First-principles data

NbMo3Al2C2 in P3m1, neutral C vacancy (next to 6 Mo), 32-atom cell, from the pure elements; vdW-DF3-opt1 (remark: doubtful: it includes the strain energy of another functional's geometry); defect formation enthalpy ΔHf: 0.42 eV